First-principles data

Within PET-OMat-S (machine-learned potential), Ru3Ir3Co (11-20) in R3m, #160 (6.7 Å thick film) is found to have a specific surface energy of 2.7 J/m². The point defect V_Cu⁰ (5-fold site) in Ca2Cu3NiAs4 in P-4m2, #115 (30-atom supercell, elemental reference states) was studied in DFT-LDA (remark: doubtful: it includes the strain energy of another functional's geometry), where its defect formation energy equals 0.5 eV. A (110) film of La4Sc (about 8 Å thick ({100} on the underlying cubic axes), with Lu for the outermost La) was studied in vdW-DF-cx, where its work function φ equals 2.2 eV. Within HSEsol, Mo6Ni7 (10-11) in R-3m, #166 (8.0 Å thick film) is found to have a work function φ of 4.5 eV. Within LDA (VWN), the point defect V_Pt⁰ in MgPtSn in F-43m, #216 (supercell of 24 atoms) is found to have a N(E) within ~0.4 eV of E_F of 0.436 states/eV per atom. Sb substituting for Se (4-fold site) in RbAgSe3 in C2/c (1 in 18) was studied in DFT (PBEsol), where its theoretical E_LUMO − E_HOMO equals 0.083 eV. Within rev-vdW-DF2, a (100) film of Pt8Al (approximately 8 Å thick, {110} in cubic notation, with palladium replacing the outermost platinum) is found to have a work function φ of 5.0 eV. The point defect V_Pt⁰ in Mo6PtAg in Pm-3, #200 (supercell of 32 atoms) was studied in DFT (PBEsol), where its N(E) within ~0.4 eV of E_F equals 0.900 states/eV per atom. A neutral Ni-on-Hf antisite (14-fold site) in HfPdNiAl in P-6m2 (32-atom cell) was studied in r2SCAN meta-GGA, where its N(E) within ~0.4 eV of E_F equals 0.539 states/eV per atom. Within DFT (PBEsol), a neutral Nb vacancy (next to 13 Nb and 1 Rh) in Nb8Rh in I4/mmm (27-atom cell) is found to have a N(E) within ~0.4 eV of E_F of 0.909 states/eV per atom. Within MACE-MPA-0 (machine-learned potential), LaBiO2Te in I4mm, #107 is found to have a ΔH_f of -2.1 eV/atom. Hf2NbCN2 (110) in I4mm, #107 (6.7 Å thick film) was studied in r2SCAN meta-GGA, where its specific surface energy equals 1.6 J/m². Within HSE03, the (100) surface of CoPd5 in Cmmm (5.7 Å film) is found to have a theoretical band gap E_g of 0.0 eV. Within r2SCAN meta-GGA, Ba3SnCl2 in Immm is found to have an average volume per atom of 39 A^3/atom. NbCoPb in F-43m, #216 was studied in HISS, where its conduction-band effective mass equals 0.68 m_e. Within DFT (PBEsol), MnAg3Se4 in I-42m is found to have a magnetic moment per atom of 0.3 μ_B/atom. Hf2Au3Cu (110) in P4mm, #99 (7.4 Å thick film) was studied in r²SCAN+rVV10, where its N(E) within ~0.2 eV of E_F equals 0.458 states/eV per atom. Within r2SCAN meta-GGA, the point defect P_As (next to 2 Al and 2 B) in Al2BAs3 in Imm2, #44 (site fraction 1/27) is found to have a cell parameter a of 3.761 angstrom, a unit-cell parameter b of 11.41 angstrom, a unit cell dimension c of 5.457 angstrom, an average nearest-neighbor distance at the 4-coordinate dopant site of 2.261 angstrom and an atomic volume change ΔΩ/Ω_0 of -0.475 %. Pb4SnSTe4 (010) in Cm, #8 (4.6 Å thick film) was studied in DFT-LDA, where its ionization energy equals 5.0 eV. ScInAlN3 in C2/c was studied in DFT (PBEsol), where its incompressibility equals 209 GPa. BaHBr2 in Pm, #6 was studied in rSCAN, where its conduction-band effective mass equals 0.87 m_e. The point defect Pd_Pt⁰ in TaRuPtPd in Pmmm, #47 (32-atom supercell, elemental reference states) was studied in BEEF-vdW (remark: doubtful: it includes the strain energy of another functional's geometry), where its defect formation energy equals 0.5 eV. A (001) film of TaV5W6 (approximately 13 Å thick, {110} in cubic notation, with titanium replacing the outermost vanadium) was studied in DFT (PBEsol), where its N(E) within ~0.2 eV of E_F equals 0.925 states/eV per atom. Mn2Fe3Co2 in C2/m, #12 was studied in MEAM (force field), where its lowest optical phonon frequency at Γ (imaginary shown as negative) equals 64.33 cm⁻¹.